Simulation summary

We ran r2SCAN on monoclinic Cu2Ag4Au2Al (Cm, #8) and found that its mean separation ⟨d⟩ between gold and its 12 closest neighbors is 2.833 Å and its mean separation ⟨d⟩ between copper and its 12 closest neighbors is 2.800 Å.